DFT results

Measurements on unstrained ZnS (sphalerite, F-43m) find a band gap of 3.54 eV (298 K).
Q: What does GGA-PBE give for sphalerite (zinc(II) sulfide) ((001) biaxial strain, ε = -1.2%)?
A: The calculated band gap is 2.03 eV.

Q: What does GGA-PBEsol give for MgPbBi₂ (P4/mmm) ((001) biaxial strain, ε = +1.2%)?
A: The density of states within about 0.2 eV of the Fermi level is 0.497 states/eV per atom, the mean Fermi velocity is 9.051 10⁵ m/s and the mean in-plane stress, positive in tension is 0.746 GPa.

Q: What does PET-MAD-S 1.6 (machine-learned potential) give for HfWTi₂Si₄ (Pm) (+0.8% uniaxial deformation along [100])?
A: The volume is 15.0 Å³ per atom.

Task: estimate the GGA-PBE result for W3Ge2Si4 (Cm) (at 8 GPa).
Answer: density of states within about 0.2 eV of the Fermi level 0.125 states/eV per atom

Task: estimate the PET-OMat-S (machine-learned potential) result for PbSn₂SSe₂ (P3̄m1) ((112̄0) biaxial strain, ε = -3.6%).
Answer: volume 26.4 Å³ per atom

Q: What does GGA-PBEsol give for BaPbTi₂O₆ (Pmm2) ((010) biaxial strain, ε = -1.6%)?
A: The longest distance from Pb to its first shell of neighbours is 2.781 Å and the strain normal to the (010) plane is 1.107 %.

Q: What does r2SCAN+rVV10 give for Ba₂ZrGeO₆ (Amm2)?
A: The transverse speed of sound in a polycrystal is 3.589 km/s and the elastic Debye temperature is 494.9 K.

Q: What does GGA-PBE give for PbGe3O8 (Cmmm) (on the lattice of PbSi3O8)?
A: The calculated smallest direct gap is 1.551 eV.

Q: What does GGA-PBEsol give for Na3Cl2Br (I4/mmm) (+3% biaxial strain in the (110) plane, other dimensions held) (remark: without LO-TO splitting)?
A: The highest zone-center phonon frequency is 189 cm⁻¹.

Task: estimate the PET-OMat-S (machine-learned potential) result for KTlH4N2 (Pm).
Answer: volume 15.1 Å³ per atom

Q: What does SevenNet-0 (machine-learned potential) give for Hf₅AlSiC₃ (R3m)?
A: The elastic constant C44 is 75.68 GPa, the Poisson's ratio (Hill average) is 0.306, the longitudinal speed of sound in a polycrystal is 4.924 km/s, the transverse speed of sound in a polycrystal is 2.601 km/s and the elastic Debye temperature is 346.8 K.

Q: What does PBEsol+D3 give for B4 magnesium selenide (under +5.4% shear between [0001] and [112̄0])?
A: The hole mass (harmonic mean over directions) is 0.508 m_e, the energy relative to the unstrained cell is 3.255 meV/atom and the shear stress is 0.760 GPa.

Q: What does SevenNet-l3i5 (machine-learned potential) give for BaAg₂O₂ (P3̄m1)?
A: The shear modulus (Hill average) is 18.37 GPa, the Young's modulus (Hill average) is 50.81 GPa, the elastic constant C11 is 97.19 GPa, the elastic constant C12 is 52.60 GPa, the elastic constant C13 is 65.19 GPa and the elastic constant C33 is 93.53 GPa.

Task: estimate the GGA-PBEsol result for YSc₅GaN₇ (Cm).
Answer: shortest distance from Ga to its first shell of neighbours 2.091 Å and longest distance from Ga to its first shell of neighbours 2.195 Å

Q: What does GGA-PBEsol give for TaVCN (R3m) (constrained to the TaNbCN lattice)?
A: The mean distance to the nearest neighbour is 2.151 Å and the mean distance from the V site to its 6 nearest neighbours is 2.212 Å.

Task: estimate the GGA-PBE result for Sr₂ZrRuO₆ (C2/m) (+1.5% uniaxial deformation along [100]).
Answer: volume 13.4 Å³ per atom

Task: estimate the PW91 result for 2H-Si₀.₅Ge₀.₅.
Answer: lowest optical phonon at the zone centre (negative if imaginary) 70.24 cm⁻¹

Task: estimate the GGA-PBE result for TiGe (Fm3̄m).
Answer: density of states within about 0.2 eV of the Fermi level 0.320 states/eV per atom, mean Fermi velocity 3.498 10⁵ m/s, Drude plasma energy (mean over directions) 2.310 eV and resistivity times mean free path, ρλ (mean over directions) 34.68 10⁻¹⁶ Ω m²

Task: estimate the WC result for WCoGe₂Si₂ (P4/mmm).
Answer: density of states within about 0.2 eV of the Fermi level 0.310 states/eV per atom

Task: estimate the MACE-MPA-0 (machine-learned potential) result for NbWAl10 (P312) (-0.75% biaxial strain in the (0001) plane).
Answer: energy relative to the unstrained cell 1.532 meV/atom and mean in-plane stress, positive in tension -2.175 GPa

Q: What does GGA-PBEsol give for theta-aluminium oxide?
A: The hole mass (harmonic mean over directions) is 4.472 m_e.

Task: estimate the DFT-LDA result for VSnS₄ (P3m1) ((0001) biaxial strain, ε = +0.5%).
Answer: net magnetic moment 0.17 μB per atom

Q: What does RPBE give for Sc₂ZnGeO₆ (P6̄m2)?
A: The hole mass (harmonic mean over directions) is 1.011 m_e.

Task: estimate the PET-OMat-S (machine-learned potential) result for Co₃Cu₃Sb₂ (P4mm).
Answer: shear modulus (Hill average) 50.27 GPa, Young's modulus (Hill average) 132.9 GPa, elastic constant C11 186.1 GPa, elastic constant C12 95.15 GPa, elastic constant C13 93.05 GPa and elastic constant C33 181.5 GPa